CHGNet 0.3.0 (machine-learned potential) predicts that Ni3IrGe2Si2 (I4mm) (-3% uniaxial strain along [110], other dimensions held) has an energy relative to the unstrained cell of 5.927 meV/atom and a uniaxial stress, positive in tension of -5.085 GPa.
GGA-PBE gives HfO$_4$Sn (Cmmm, #65) (+1% biaxial strain in the (001) plane) an energy relative to the unstrained cell of 2.406 meV/atom and a mean in-plane stress, positive in tension of 2.998 GPa.